First-principles data

| Compound | Symmetry | Case | Theory | Remark | Result |
|---|---|---|---|---|---|
| diamond cubic silicon | Fd3̄m | Al–B defect pair (Al_Si–B_Si), charge -1, C3v symmetry, local vibrational mode: the only one, 2-fold degenerate | HSE06 at r²SCAN's lattice | - | harmonic wavenumber (64-site cell, one k-point) 643 cm-1 |
| a-SiO₂ with 4.1 surface OH sites per nm² | - | band of the bend of OH bonded to Si (mixed with the Si-O stretch of OH bonded to Si; motion of the slab's own bonds; the 4th highest in wavenumber of 4 such; one mode per cell) at the reacting site after the step O-H* + O-MoCl4* → (O)2MoCl3* + HCl (earlier: MoCl5 binds at O-H and loses Cl as HCl), in-plane cell area of 1.5 nm² | r²SCAN+rVV10 | such values missed their lab check in r2SCAN+rVV10; one small patch, and a learned potential made the glass; the product may have lower forms | harmonic wavenumber 815 cm-1 |